Simulation summary

formula; symmetry; system; theory; remark; result; lab value
TaMoSi; Fmmm; -; HSE06 hybrid DFT; -; volume 15 Å³ per atom; -
tetragonal Al8NP7; P-4m2, no. 115; -; GFN1-xTB (tight binding); -; volume 20 Å³ per atom; -
cubic Zn3CdSn8; Pm-3m, no. 221; -; HSE06 hybrid DFT; -; formation energy 0.1 eV per atom; -
tetragonal Mg4CuGa; I422, no. 97; -; PET-MAD-S 1.6 (machine-learned potential); -; bulk modulus 53 GPa; -
monoclinic Ba2AlGa3Se8; Pm, no. 6; -; r2SCAN meta-GGA; -; "mean distance from Ga to its 4 nearest neighbours 2.424 Å; mean distance from Al to its 4 nearest neighbours 2.406 Å"; -
Pb2O3; P21/c; -; ωB97X; -; calculated band gap 6.4 eV; -
rhombohedral BaSn2I6; R-3m, no. 166; -; r2SCAN meta-GGA; -; calculated band gap 2.0 eV; -
Ti2VC2Si; P3m1; -; HSE03; -; density of states within about 0.4 eV of the Fermi level 0.270 states/eV per atom; -
monoclinic Sc4GaN5; C2/m, no. 12; -; r2SCAN meta-GGA; -; volume 11 Å³ per atom; -
orthorhombic KIO3; Pmn21, no. 31; -; HSE06 hybrid DFT; -; calculated band gap 3.8 eV; KIO3 (P1): optical gap 4.02 eV (single crystal, 298 K, optical absorption edge)
trigonal TlPbGaF6; P3, no. 143; -; DFT-LDA; doubtful: it relaxed to a cell whose proportions differ from the given one's by over 8%; volume 14 Å³ per atom; -
tetragonal La2FeAlO6; I4/m, no. 87; ε_biax = +3% in the (001) plane; HSE06 hybrid DFT; not the ground state; "lattice constant a 5.593 Å; lattice constant c 7.597 Å; density 6.381 g/cm³; mean distance to the nearest neighbour 2.032 Å; shortest distance from Fe to its first shell of neighbours 1.943 Å; longest distance from Fe to its first shell of neighbours 2.066 Å"; -
orthorhombic In4Sb3Se; Pmm2, no. 25; -; HSE06 hybrid DFT; -; volume 28 Å³ per atom; -
trigonal SrLaAl2Si2; P-3m1, no. 164; -; WC; -; calculated band gap 0.0 eV; -
Hf2W3; R-3m; -; DFT-LDA; -; volume 17 Å³ per atom; -
orthorhombic Mg2Cl3Br; Pmm2, no. 25; -; rVV10; without LO-TO splitting; highest zone-center phonon frequency 378 cm⁻¹; -
tetragonal BaAg2As2; I4/mmm, no. 139; cell parameters taken from BaAg2Si2; r2SCAN meta-GGA; -; lowest optical phonon at the zone centre (negative if imaginary) -60.87 cm⁻¹; -
K2CaCl4; C2/m; +2% biaxial strain in the (010) plane; DFT (PBEsol); -; volume 29 Å³ per atom; -
monoclinic Au3Ag2; C2/m, no. 12; at p = 2 GPa; HSE06 hybrid DFT; -; volume 17 Å³ per atom; -
tetragonal Gd2ScInO; P4/mmm, no. 123; -; WC; not the ground state; "density of states within about 0.2 eV of the Fermi level 0.887 states/eV per atom; spin polarisation near the Fermi level -27.84 %; largest spin moment on one atom 6.974 μB"; -
cubic Fr2AgGaF6; Fm-3m, no. 225; -; PET-MAD-S 1.6 (machine-learned potential); without LO-TO splitting; highest zone-center phonon frequency 466 cm⁻¹; -
tetragonal NaLaHfO4; P4/nmm, no. 129; cell parameters taken from NaLaTiO4; r2SCAN+D3(BJ); -; calculated band gap 3.6 eV; -
trigonal VTiSn2C4; P3m1, no. 156; -; DFT (PBEsol); -; lowest optical phonon at the zone centre (negative if imaginary) 54.41 cm⁻¹; -
hexagonal KAs4O6I; P6/mmm, no. 191; -; HSE06 hybrid DFT; -; calculated band gap 3.6 eV; -
3R-AgInO2; -; -; PBEsol on HSE06 bands with spin–orbit coupling; -; "electron mobility at 300 K (mean over directions) 317.1 cm²/(V s); electron mobility at 300 K (in the basal plane) 283.3 cm²/(V s); electron mobility at 300 K (along c) 384.6 cm²/(V s); electron mobility at 300 K (in the strained plane, on average) 334.0 cm²/(V s); electron mobility at 300 K (normal to the strained plane) 283.3 cm²/(V s); hole mobility at 300 K (mean over directions) 16.57 cm²/(V s)"; AgInO2 (delafossite, R-3m): electron mobility 1.4 cm²/(V s) (film, 3.3e+20 carriers per cm³, 298 K, Hall mobility, Sn-doped, degenerate n-type), electron mobility 1.4 cm²/(V s) (film, 3.3e+20 carriers per cm³, 298 K, Hall mobility, n-type, Sn doped)
orthorhombic InGa2P3; Cmc21, no. 36; -; DFT (PBEsol); -; volume 22 Å³ per atom; -
tetragonal SrLa2; I4/mmm, no. 139; -; r2SCAN meta-GGA; -; formation energy 0.1 eV per atom; -
orthorhombic MgHgTe2; Pmn21, no. 31; -; AM05; -; "transverse speed of sound in a polycrystal 1.312 km/s; elastic Debye temperature 137.9 K"; -
trigonal MgPb2Se3; P-3m1, no. 164; ε_biax = -1.2% in the (0001) plane; B3LYP; -; calculated band gap 1.2 eV; -
Cd2Zn3S2Te3; R3m; +1.6% biaxial strain in the (0001) plane; DD-RSH-CAM; -; calculated band gap 1.3 eV; -
Ti6O; P-31m; -; r2SCAN meta-GGA; -; resistivity at 300 K 66 μΩ cm; -
SrAgIn; Imm2; -; HSE06 hybrid DFT; -; formation energy -0.4 eV per atom; -